| compound | space group | case | functional | remark | heat of formation [eV per atom] |
|---|---|---|---|---|---|
| RbKNb2O6 | P4/mmm | - | SevenNet-l3i5 (machine-learned potential) | - | -2.39 |
| VTa | R-3m | - | DFT-PBEsol | - | 0.35 |
| HfTi2NiSi4 | Pm | - | PET-OMat-S (machine-learned potential) | - | -0.51 |
| IrMnS4 | P21/c | - | SCAN | doubtful: it includes the strain energy of another functional's geometry | -0.56 |
| PbCd2S3 | Cc | ordered, space group Cc | DFT-PBE | - | -0.54 |
| W3MoO12 | P4 | - | DFT-PBEsol | - | -2.16 |
| Cu2NiSe3 | P-6m2 | - | MACE-MPA-0 (machine-learned potential) | - | -0.10 |
| Hg4As | R-3m | - | DFT-PBEsol | - | 0.16 |
| Zr2Sn2SSe7 | Cm | - | DFT (LDA) | doubtful: it includes the strain energy of another functional's geometry | -0.87 |
| MgSn5O6 | P3m1 | - | DFT-PBE | - | -1.19 |
| InGaNAs | Cm | - | PET-MAD-S 1.6 (machine-learned potential) | - | -0.13 |
| BaSrHfTiO6 | Pmmm | - | MACE-MPA-0 (machine-learned potential) | - | -3.38 |
| Ti3Co3GeSi2 | P-6 | - | DFT-PBE | doubtful: it includes the strain energy of another functional's geometry | -0.72 |
| WMoO6 | P4mm | - | DFT-r2SCAN | - | -2.19 |
| MnNbP2 | P-3m1 | - | DFT-PBE | - | -0.75 |
| Ge7Sn | R3 | - | DFT-r2SCAN | doubtful: it includes the strain energy of another functional's geometry | 0.18 |
| Sc3InN4 | Cmmm | - | DFT-r2SCAN | doubtful: it includes the strain energy of another functional's geometry | -1.62 |
| IrAl2 | I4/mmm | - | DFT-PBEsol | - | -0.70 |
| CoPd | R-3m | - | MACE-MPA-0 (machine-learned potential) | - | 0.10 |
| Hf2NbC2N | I4mm | - | DFT-PBE | - | -1.15 |
| Pt4GeSn | P-6m2 | - | DFT-PBE | doubtful: it includes the strain energy of another functional's geometry | -0.22 |
| InGa2BN4 | P3m1 | - | PET-MAD-S 1.6 (machine-learned potential) | - | -0.30 |
| MgCdGaAl3O8 | R3m | - | DFT-PBEsol | - | -2.59 |
| Tl2Ba2CuO6 | I4/mmm | - | DFT-PBEsol | doubtful: it includes the strain energy of another functional's geometry | -1.48 |